DFT results

transition-state theory on r2SCAN+rVV10 gives the reaction HfCl4 → HfCl3* + Cl* at a full inhibitor layer of acetic acid (bound by AcOH + OH* → C2H3O2* + H2O; 5.7 per nm²), less one molecule per cell, on wurtzite CoO(0001) with 5.7 bridging OH per nm² (a model of native cobalt oxide) (1.40 nm² surface unit cell, gas-phase pressure of 10 Pa) (remark: not checked against measurements; from a constrained structure, not a true saddle; other bonds change too; the product can fall back, so it assumes a further step that takes 1 s; with estimated vibrations) a log₁₀ of the net reaction rate per surface site (s⁻¹) at 150 °C, side reactions ignored of -2.6, a log₁₀ of the net reaction rate per surface site (s⁻¹) at 250 °C, side reactions ignored of -1.9 and a log₁₀ of the net reaction rate per surface site (s⁻¹) at 350 °C, side reactions ignored of -1.4.
PBE0-D3(BJ)//ωB97X-D3(BJ) gives the gas-phase dissociative ionization e⁻ + CrO2Br2 → CrOBr2⁺ + O + 2 e⁻ (remark: not checked against measurements; the double hybrid and the other functionals disagree) a thermochemical threshold at 0 K of 13.73 eV.
rev-vdW-DF2 gives SiH2OCH(CH2N(CH3)2)(CH3) adsorbed on Ni/Si-terminated NiSi(010) (axes b < a < c) a length of the longest C-N bond within the adsorbed species of 1.49 angstrom, an internal C-O bond length of the adsorbate of 1.46 angstrom, an internal O-Si bond length of the adsorbate of 1.86 angstrom and a length of the longest Si-H bond within the adsorbed species of 1.73 angstrom.
optB88-vdW//r2SCAN+rVV10 gives the reaction O-H* + Hf(NMe2)4 → O-Hf(NMe2)3* + HNMe2 (Hf(NMe2)4 = tetrakis(dimethylamido)hafnium) at a full inhibitor layer of trichloro(propyl)silane (bound by Si(nPr)Cl3 + H* → SiC3H7Cl2* + HCl; 2.5 per nm²), less one molecule per cell, on amorphous HfO2 with 6.7 OH/nm² (in-plane cell area 1.19 nm²) (remark: not checked against measurements; a surface atom is drawn up, over an unknown barrier; from a constrained structure, not a true saddle; one patch of a glass that a learned potential made; the top may be a constrained point on the way into the layer) a TS energy relative to separated reactants of -0.18 eV, an activation barrier from the adsorbed state of 1.09 eV and a change in transition-state energy on inhibition, inhibited minus uninhibited, most favourable site on each surface of 1.83 eV.
B2GP-PLYP-D3(BJ)//ωB97X-D3(BJ) predicts that the dipolar dissociation (DD) channel e⁻ + SiCl2(NH2) → Cl⁻ + [SiCl(NH2)]⁺ + e⁻ (gas phase) (remark: not checked against measurements) has a thermochemical threshold at 0 K of 8.06 eV.
RPBE//rev-vdW-DF2 gives the reaction NH3* + Cl* → NH2* + HCl* on Al/Ni-terminated NiAl(110) (remark: not checked against measurements) a ΔE_rxn (species adsorbed separately) of 1.07 eV.
RPBE//r2SCAN+rVV10 predicts that the reaction O-AlMe(OiPr)* + H2O → O-Al(OH)(OiPr)* + CH4 (co-reactant's ligand exchange; following O-H* + AlMe2(OiPr) → O-AlMe(OiPr)* + CH4; the grafted Al is bonded to one O and one OH of the surface) on α-cristobalite SiO2(101) with 4.9 Q3 silanols (single Si-OH) per nm² (in-plane supercell area 1.63 nm²) (remark: not checked against measurements) has a pre-reaction adsorption energy, negative when bound of -0.47 eV, an E_rxn (separated products vs. separated reactants) of -1.38 eV, a ΔE_rxn from the separated reactants to the adsorbed products, prior to desorption of -1.27 eV and a product desorption energy of -0.11 eV.
transition-state theory on rev-vdW-DF2//r2SCAN+rVV10 gives (tert-butylimido)tris(dimethylamido)tantalum adsorbed on bare molybdenum(110) (in-plane cell area 1.12 nm²) (remark: this method missed its lab check on desorption) an Arrhenius activation energy of molecular desorption at 250 °C of 3.65 eV, a log10[k_des,mol (s⁻¹)] at 150 °C of -20.1, a log10[k_des,mol (s⁻¹)] at 250 °C of -11.8, a log10[k_des,mol (s⁻¹)] at 350 °C of -6.1 and a log10[k_des,mol (s⁻¹)] at 450 °C of -2.1.
HSE06 gives a C interstitial defect (C_i) in tetragonal MgF2 (remark: the guest may have taken a host atom's site) a d_NN(C–Mg) at q = -3 of 2.08 angstrom.
r2SCAN+rVV10 gives the reaction N-H* + AlH3(NMe3) → N-AlH2(NMe3)* + H2 (AlH3(NMe3) = trihydrido(trimethylamine)aluminium) on amorphous Si3N4 with 4.3 NH2 and 4.3 NH per nm² (1.16 nm² cell) (remark: not checked against measurements; its edge-sharing tetrahedra may be unusually reactive; one patch of a glass that a learned potential made; the slab has a lower form) an E(adsorbed products) − E(separated reactants) of -1.27 eV, a reaction energy including product desorption, relative to the separated reactants of -1.16 eV, an E(separated products) − E(separated reactants), with the surface annealed of -1.28 eV and a by-product desorption energy of 0.11 eV.
rev-vdW-DF2 predicts that adsorbed acetic acid on the bare (111) surface of copper (molecularly adsorbed at 1.14 per nm²) has a shortest adsorbate–surface O–Cu distance of 2.12 angstrom.
optB88-vdW//rev-vdW-DF2 predicts that Ir(CH2CHCH2)(CO)2(ads) → Ir(CO)2(ads) + CH2CHCH2(ads) on IrSi(011) with Si termination, axes b < a < c (remark: the same calculation in rev-vdW-DF2 missed its lab check) has an E_TS − E_IS, with the adsorbed reactant as initial state of 0.01 eV.
r2SCAN+rVV10//rev-vdW-DF2 predicts that the reaction Ru(cymene)(chd)* + O* → Ru(cyclo[C(C(CH3)2)CHCHC(CH3)CHCH])(chd)* + OH* on Ru(0001) (chd: 1,3-cyclohexadiene, cymene: p-cymene) (remark: the same calculation in rev-vdW-DF2 missed its lab check) has an activation energy relative to the separately adsorbed reactants of 1.54 eV.
HSE06 + transition-state theory with a kT/h prefactor predicts that near-interface oxygen vacancy in a-Al2O3/a-InGa3Zn2O8 (1.7 Å into the amorphous InGa3Zn2O8 from interface 2, total charge +1, reaction: H in the O vacancy → the vacancy + H on a nearby anion) (remark: one path at one site in one model; an end point may not be fully relaxed; not checked against measurements) has a lg(k_f/s⁻¹), ZPE-corrected, at 125 °C of -8.4 and a lg(k_f/s⁻¹), ZPE-corrected, at 400 °C of 0.5.
HSE06 on r2SCAN geometries predicts that an O atom (bonded to 3 In; 3.02 Å from the defect) at an O vacancy holding one H (charge +1; as H on metal; the missing O was bonded to 3 In and 1 Zn; nearest metals Zn at 1.9 Å, In at 2.1 Å, In at 2.2 Å, In at 2.4 Å and In at 3.6 Å) in amorphous phase of In-Ga-Zn-O with 4:1:1 cation stoichiometry (remark: such values missed their lab check; a learned potential made the glass) has a ¹⁷O C_Q of 2.29 MHz.
ωB97M-V//PBE0-D3(BJ) predicts that gaseous Ru(allyl)2 (remark: a ground state's spin is unsure) has a singlet–triplet splitting, E_T − E_S of 8.8 kJ/mol.
HSE06 gives complex of one oxygen vacancy and 2 hydrogen atoms near the a-Al2O3/a-InGaZnO4 interface (at a depth of 2.0 Å in amorphous Al2O3 from interface 1) (remark: one site in one model; the passivant doesn't stay bonded at the defect; its depth differs with its charge) a net spin moment of the cell at charge +4 of 0.00 Bohr magnetons.
scalar-relativistic MP2 gives an isolated pair of neutral Kr and Hg atoms (lowest electronic state found, relative to the separate atoms) (remark: not checked against measurements) an interatomic potential energy U(r) at r = 1.1 Å of 162.3 eV, an interatomic potential energy U(r) at r = 1.2 Å of 106.6 eV, an interatomic potential energy U(r) at r = 1.3 Å of 71.37 eV, an interatomic potential energy U(r) at r = 1.4 Å of 48.52 eV, an interatomic potential energy U(r) at r = 1.5 Å of 33.40 eV and an interatomic potential energy U(r) at r = 1.6 Å of 23.24 eV.
B2GP-PLYP-D3(BJ)//ωB97X-D3(BJ) predicts that the gas-phase dissociative electron attachment e⁻ + MgH(tBu) → MgH⁻ + tBu (remark: not checked against measurements) has a thermochemical threshold at 0 K of 1.31 eV.
r2SCAN-D4//ωB97X-D3(BJ) predicts that gaseous FeCl2(CO)4⁺ (doublet, cation of: tetracarbonyldichloroiron) has an E_el(quartet) − E_el(doublet) of 0.67 eV and an electronic energy of the sextet relative to the doublet of 1.08 eV.
r2SCAN predicts that Sb incorporated on the Al sublattice (SbAl) in α-Al2O3 (charge -2, atom: Al with 6 O at 1.88 to 2.21 Å, 2.7 Å from the defect) has a net Bader charge on Al in the ground state of 2.46 e and a Δq_Bader(Al) relative to the pristine bulk of -0.05 e.
r2SCAN-D4/SMD//B3LYP-D4 with no outer waters and a literature proton hydration energy gives the aqueous acid–base equilibrium [Ir(OH)3(H2O)3] ⇌ H⁺ + [Ir(OH)4(H2O)2]⁻ (remark: the same calculation in ωB97M-V/SMD missed its lab check; the method's mean absolute error on like measurements is 4.0 log units) a −log K_a at 25 °C of 11.5.
ωB97X-D3(BJ) (ωB97X-V for some structures) predicts that the gas-phase reaction MoOF4 + SiF(OH)(OSiH3)2 → MoO(OSiF(OSiH3)2)F3 + HF (second reactant: a molecular model of a silanol beside a fluoride; surface modeled: silica) has a molar activation entropy from infinitely separated reactants along the singlet reaction path at 1 bar and 298 K of -197.2 J/(mol K) and a ZPE correction to the singlet barrier height measured from the isolated reactants of -4.1 kJ/mol.
r2SCAN+rVV10 predicts that magnesium- and hafnium-codoped wurtzite AlN, with 8.33% and 8.33% of cation sites occupied, respectively ((0001) layer biaxially strained by +2%, one Al40Mg4Hf4N48 quasirandom cell, no configurational averaging) (remark: not checked against measurements) has a lattice constant a of 3.234 angstrom and a unit-cell parameter c of 4.916 angstrom.
scalar-relativistic CCSD(T) gives the Br–Sr pair (neutral atoms, isolated) (ΔE = E_pair − ΣE_atom, lowest electronic state identified) (remark: not checked against measurements) an interatomic potential energy U(r) at r = 1.4 Å of 41.91 eV, an interatomic potential energy U(r) at r = 1.5 Å of 29.43 eV, an interatomic potential energy U(r) at r = 1.6 Å of 19.93 eV, an interatomic potential energy U(r) at r = 1.8 Å of 8.071 eV, an interatomic potential energy U(r) at r = 2 Å of 1.797 eV and an interatomic potential energy U(r) at r = 2.2 Å of -1.406 eV.
rev-vdW-DF2//r2SCAN+rVV10 predicts that the reaction SnH4(g) → SnH3* + H* (dissociative adsorption; SnH3 goes to the Si adatom and H to the Si rest atom) at an adatom and the nearest rest atom (bare Si and bare Si) on clean Si(111)-(2×2) adatom reconstruction (in-plane supercell area 1.54 nm²) (remark: not checked against measurements; other bonds change too; the product isn't quite the equation's) has an energy change on going from the separated reactants to the product of -1.15 eV.
r2SCAN on r2SCAN+rVV10 geometries gives a C atom (bonded to 3 H and Si; one of 3 alike) of intact adsorbed SiMe3Cl on clean (0001) surface of cobalt (surface coverage 1.19 nm⁻²) (remark: at best metastable, as a reacted form is lower; the hole is probably overscreened in this small cell) a Q_Bader of C (final state, incl. core-hole charge) of -1.46 e and a screening electrons gained by the adsorbate with the core hole (Bader count, which overstates charge transfer) of 0.31.
PBE0-D3(BJ)//ωB97X-D3(BJ) gives the gas-phase dissociative ionization e⁻ + CuCp(NH3) → CuCp⁺ + NH3 + 2 e⁻ (remark: not checked against measurements) a thermochemical threshold at 0 K of 8.90 eV.
ωB97M-V//ωB97X-D3(BJ) predicts that the gas-phase dissociative electron attachment e⁻ + SiF3(NEt2) → SiF2(NEt2)⁻ + F (remark: not checked against measurements) has a thermochemical threshold at 0 K of 5.11 eV.
a collision-limit estimate on r2SCAN-D4//PBE0-D3(BJ) predicts that the gas-phase reaction Nb(tBu)F4 → NbF4 + tBu (remark: not checked against measurements) has an upper limit of log10 k∞ (k∞ in s⁻¹) at 200 °C of -1.7, an upper limit of log10 k∞ (k∞ in s⁻¹) at 300 °C of 1.9 and an upper limit of log10 k∞ (k∞ in s⁻¹) at 400 °C of 4.5.
ωB97M-V//ωB97X-D3(BJ) gives the gas-phase dissociation 2-C4F6 → CF3CCCF2 + F (parent molecule: hexafluoro-2-butyne) (remark: not checked against measurements) a bond dissociation energy D_0 of 4.90 eV.
r2SCAN-D4//PBE0-D3(BJ) gives the gas-phase reaction TeH(NHtBu) → Te + tBuNH2 (remark: not checked against measurements; the products need a change of spin) an enthalpy of activation, ΔH‡, at T = 298 K for one step of 128.9 kJ/mol.